Task: estimate the r2SCAN+rVV10 result for RuCp2 adsorbed on bare Ti(0001) (coverage 0.84 per nm², intact) (remark: partly dissociated, with a bond stretched by over 18%; may include a change of the slab's magnetic state; the slab's magnetism is unchecked; the slab's magnetism is probably much exaggerated).
Answer: work function change on adsorption -0.72 eV and magnitude of the adsorbate's Hirshfeld spin moment 0.32 μB

Task: estimate the rev-vdW-DF2 result for an AlF3 adsorbate on Al-terminated Al3Ta(110) bearing 8.6 C atoms nm⁻² (1.4 nm² cell) (remark: the surface itself rearranges; the layer rearranges into a lower form than its reference; the layer has a lower arrangement that the search missed; may include a further rebuilding of the surface).
Answer: work function change on adsorption 0.43 eV and highest harmonic wavenumber of the adsorbate 825 cm-1